Calculated properties

LiYbTe2 in #166 | r²SCAN | cell volume per atom: 27.9 A^3/atom
Nb5Se2 in #139 | rev-vdW-DF2 | cell volume per atom: 18.7 A^3/atom
BaSrAgSb in #216 | r²SCAN | cell volume per atom: 33.7 A^3/atom
IrCu5 in R32, -2.25% biaxial strain in the (10-10) plane | r2SCAN+SOC | cell volume per atom: 11.9 A^3/atom
NaBiS2 in I41/amd, +1% uniaxial strain along [110] | PBEsol | cell volume per atom: 23.0 A^3/atom
CH3N3O2Se in #2, at 6 GPa | PET-OMat-S+D3(BJ) (machine-learned potential) | cell volume per atom: 9.7 A^3/atom
Zr2CuAsP in #156 | r2SCAN+SOC | cell volume per atom: 17.3 A^3/atom
Au6NiBi in P4/mmm | PBEsol | cell volume per atom: 17.6 A^3/atom